Calculations on Pb substituting for Ta in Ta2GaC MAX phase in P63/mmc (1 in 16) with rev-vdW-DF2 yield a density of states within about 0.4 eV of the Fermi level of 0.381 states/eV per atom.